[DFT (r2SCAN)] SiC in F-43m, interstitial O at the Si core of the Lomer edge dislocation, Burgers vector 1/2⟨110⟩, line along ⟨110⟩, glide plane (001), core structure: 5/7 ring, one defect per 12.3 Å of line (remark: the crystal between the cell's cores is strongly sheared): d_min(O–X) in bulk, X = any neighboring atom, charge state 0 = 1.40 angstrom, Löwdin atomic charge on O in the bulk (q = 0) = -0.58 e, relaxation volume in the bulk, charge state 0 = 10.3 Å3